First-principles data

At the r2SCAN level, a neutral V vacancy in a sheet of MgV2O2F8 (26-atom cell) shows a thickness between the outermost atoms of 6.242 Å and a displacement d_max of the most displaced host atom of 1.589 Å.
According to r2SCAN, a neutral Cl vacancy in a sheet of HfAg2Cl6 (36 atoms per supercell) has a thickness between the outermost atoms of 4.386 Å, a mean outward relaxation of the nearest neighbours around the defect of 0.486 Å and a displacement d_max of the most displaced host atom of 1.153 Å.
At the r2SCAN level, a neutral S vacancy (site 1 of 5) in a sheet of Sn4GeS5Se5 (30 atoms per supercell) shows a thickness between the outermost atoms of 3.494 Å, a mean outward relaxation of the nearest neighbours around the defect of 0.180 Å and a displacement d_max of the most displaced host atom of 0.347 Å.
According to r2SCAN, neutral antisite Se on the Te sublattice in a sheet of Zr2Se3Te (36 atoms per supercell) has a thickness between the outermost atoms of 3.419 Å, a mean outward relaxation of the nearest neighbours around the defect of -0.024 Å and a displacement d_max of the most displaced host atom of 0.040 Å.
At the r2SCAN level, a neutral Pb vacancy in a sheet of PbBaI (24 atoms per supercell) shows a thickness between the outermost atoms of 9.103 Å, a mean outward relaxation of the nearest neighbours around the defect of -0.494 Å and a displacement d_max of the most displaced host atom of 0.548 Å.
At the r2SCAN level, a neutral Se vacancy (site 2 of 4) in a sheet of InGa3Se4 (32-atom cell) shows a thickness between the outermost atoms of 5.265 Å, a mean outward relaxation of the nearest neighbours around the defect of -0.250 Å and a displacement d_max of the most displaced host atom of 0.335 Å.
According to HSE06, a neutral Br vacancy (next to 1 Ca and 2 Pb) in a sheet of Pb2CaBr6 (27 atoms per supercell) has a thickness between the outermost atoms of 3.528 Å, a mean outward relaxation of the nearest neighbours around the defect of -0.068 Å and a displacement d_max of the most displaced host atom of 0.410 Å.
At the r2SCAN level, a neutral Al vacancy in a sheet of AlGeTe3 (40 atoms per supercell) shows a thickness between the outermost atoms of 3.771 Å, a mean outward relaxation of the nearest neighbours around the defect of 0.130 Å and a displacement d_max of the most displaced host atom of 0.147 Å.
At the PBEsol level, Al substituting for Mo in a sheet of NbMoS4 (under +4% of biaxial strain in its plane, 16.7% Al) shows a thickness between the outermost atoms of 3.057 Å, an avg. dopant–NN distance (6 neighbors) of 2.521 Å and a relative variation of the area per atom of 0.000 %.
According to HSE06+D3, a sheet of NbS2H (R3m) (3 layers) has a thickness between the outermost atoms of 15.90 Å and an average layer-to-layer distance of 6.329 Å.
According to PBEsol, a (0001)-cut slab of Ag3Au2 (approx. thickness: 12 Å, orientation: {111} (parent cubic basis), substitution: Li for outermost Ag) (remark: doubtful) has a thickness between the outermost atoms of 8.752 Å and a substituent–host NN distance in the slab of 2.596 Å.
According to r2SCAN, neutral antisite Sn on the Se sublattice in a sheet of SnPd5Se2 (32 atoms per supercell) has a thickness between the outermost atoms of 7.285 Å, a mean outward relaxation of the nearest neighbours around the defect of -0.010 Å and a displacement d_max of the most displaced host atom of 0.028 Å.
According to HSE06, a neutral Hf vacancy (next to 6 S) in a sheet of SnHf2S5Se (27 atoms per supercell) has a thickness between the outermost atoms of 3.825 Å, a mean outward relaxation of the nearest neighbours around the defect of -0.250 Å and a displacement d_max of the most displaced host atom of 0.792 Å.
At the PBEsol level, a neutral Cu vacancy in a sheet of Cu2CrS4 (28-atom cell) shows a thickness between the outermost atoms of 3.217 Å, a mean outward relaxation of the nearest neighbours around the defect of -0.169 Å and a displacement d_max of the most displaced host atom of 0.747 Å.
At the HSE06 level, a neutral Se vacancy (6-fold site) in a sheet of Bi2SSe2 (35-atom cell) shows a thickness between the outermost atoms of 6.909 Å, a mean outward relaxation of the nearest neighbours around the defect of -0.084 Å and a displacement d_max of the most displaced host atom of 0.265 Å.
At the PBEsol level, S substituting for Cl in a sheet of WO2Cl2 (12.5% S) shows a thickness between the outermost atoms of 4.573 Å, an average distance from the dopant atom to the nearest neighboring atom of 2.289 Å and a relative variation of the area per atom of -1.545 %.